DFT-r2SCAN predicts that a Zn atom (neighbours O at 1.95, 2.07, 2.09 and 2.11 Å; nearest metal Zn at 2.75 Å; 2.35 Å from the defect) at an O vacancy (charge +1; the missing O was bonded to 2 In, 1 Ga and 1 Zn; nearest metals In at 1.9 Å, Zn at 2.3 Å, In at 2.8 Å, Ga at 3.3 Å and Ga at 3.4 Å) in amorphous InGaZnO4 (cooled at 270 K/ps) (remark: a learned potential made the glass; it may ionize in a larger cell; this form is never the stable one in HSE06) has a local s spin magnetization inside the PAW sphere of 0.010 electrons, a l = 1 projected spin population in the atom's PAW augmentation sphere of 0.008 electrons and an on-site d spin population (PAW sphere) of 0.006 electrons.